* P2Se3 (space group P21/c, no. 14), two-dimensional crystal, thickness 1 layer: PBE+D4 IP 5.43 eV
* SnGe2N4 (space group P21/m), (010) surface, 6.4 Å film: PBEsol IP 6.05 eV
* Gd2O2Se (space group P-3m1, no. 164), (10-11)-oriented surface, 12.0 Å thick film: PBEsol IP 1.95 eV
* As2In3N (space group P3m1, no. 156), (11-20)-oriented surface, 6.0 Å thick film: PBEsol IP 4.90 eV
* WHfO4 (space group Pmn21), (100) surface, 4.6 Å film: r²SCAN IP 2.61 eV
* CaMgS2 (space group R-3m, no. 166), (11-20)-oriented surface, 7.7 Å thick film: PBE IP 4.81 eV
* NbS2Se4TaW, two-dimensional crystal: r²SCAN (remark: doubtful) IP 5.70 eV
* AlGa2P3 (space group Cmc21), (100) surface, 5.8 Å film: PBE IP 5.69 eV
* cotunnite-type BaCl2, (010)-oriented surface, 4.7 Å thick film: HSE06@PBE IP 8.87 eV
* MoSeTe (space group Cm), sheet, 1 layer: r²SCAN (remark: doubtful) IP 4.93 eV
* Ag2O, (111)-oriented slab, thickness ≈ 8 Å, S substituted for the outermost O: LDA IP 5.61 eV
* AlAs, (110)-oriented slab, approximately 14 Å thick: r²SCAN IP 5.61 eV